Simulation summary

DFT-HSE06 gives the sulfur–oxygen complex (S_O–O_i) in quartz (SiO2) (space group P3221) (charge +1, spin 1/2, about C1 symmetry, nucleus: O with 2 Si at 1.61 to 1.62 Å, 3.2 Å from the atom with the most spin) a PAW-sphere p spin population of the atom of 0.009 electrons.
DFT-HSE06 gives the yttrium–lithium complex (Y_Hf–Li_i) in m-HfO2 (charge +1, spin 1/2, about C1 symmetry, nucleus: O with 3 Hf at 2.04 to 2.18 Å, 2.65 Å from the atom with the most spin) (remark: a lower, rearranged state exists) a PAW-sphere p spin population of the atom of 0.083 electrons.
DFT-HSE06 gives the titanium–yttrium complex (Ti_Hf–Y_Hf) in HfZrO4 (hafnium zirconium oxide) (space group Pc) (polar orthorhombic phase, Hf and Zr in alternate (001) planes, charge 0, spin 1/2, about C1 symmetry, nucleus: O with 1 Ti at 1.87 Å, 1 Zr at 2.25 Å and 1 Y at 2.55 Å, 2.26 Å from the atom with the most spin) (remark: a lower, rearranged state exists) a PAW-sphere p spin population of the atom of 0.315 electrons.
DFT-HSE06 gives the titanium–yttrium complex (Ti_Zr–Y_Zr) in monoclinic ZrO2 (space group P21/c) (charge 0, spin 1/2, about C1 symmetry, nucleus: O with 1 Ti at 2.07 Å and 3 Zr at 2.19 to 2.48 Å, 2.66 Å from the atom with the most spin) (remark: a lower, rearranged state exists) a PAW-sphere p spin population of the atom of 0.021 electrons.
DFT-HSE06 gives the silicon–oxygen complex (Si_Al–O_i) in α-Al2O3 (space group R-3c) (charge 0, spin 1/2, about C1 symmetry, nucleus: O with 1 Si at 1.70 Å and 3 Al at 1.90 to 2.02 Å, 2.08 Å from the atom with the most spin) (remark: this charge is never the stable one) a PAW-sphere p spin population of the atom of 0.034 electrons.
DFT-HSE06 gives the yttrium–hydrogen complex (Y_Hf–H_i) in HfSiO4 (space group I41/amd) (charge -1, spin 1/2, about C1 symmetry, nucleus: O with 1 Si at 1.64 Å and 2 Hf at 2.12 to 2.28 Å, 2.02 Å from the atom with the most spin) (remark: this charge is never the stable one) a PAW-sphere p spin population of the atom of 0.063 electrons.
DFT-HSE06 predicts that Mg on Al's site next to Sc on Al's site in wurtzite AlN (space group P63mc) (charge 0, spin 1/2, about Cs symmetry, nucleus: N with 2 Al at 1.84 Å, 1 Mg at 1.99 Å and 1 Sc at 2.05 Å, 3.22 Å from the atom with the most spin) has a PAW-sphere p spin population of the atom of 0.055 electrons.
DFT-HSE06 predicts that the boron–hydrogen complex (B_N–H_i) in h-BN (at the measured lattice, charge 0, spin 1/2, about Cs symmetry, nucleus: N with 3 B at 1.45 Å, 3.26 Å from the atom with the most spin, mean of 2 alike) has a PAW-sphere p spin population of the atom of 0.009 electrons.
DFT-HSE06 predicts that cobalt at the titanium position in anatase TiO2 (charge +2, spin 3/2, about C1 symmetry, nucleus: O with 1 Co at 1.83 Å and 2 Ti at 2.16 to 2.32 Å, 1.83 Å from the atom with the most spin) (remark: a lower, rearranged state exists) has a PAW-sphere p spin population of the atom of 0.693 electrons.
DFT-HSE06 predicts that the hafnium–oxygen complex (Hf_Si–O_N) in β-Si3N4 (charge 0, spin 1/2, on the N site with 3 Si at a mean 1.73 Å, about Cs symmetry, nucleus: N with 3 Si at 1.73 to 1.75 Å, 3.21 Å from the atom with the most spin) (remark: this charge is never the stable one) has a PAW-sphere p spin population of the atom of 0.012 electrons.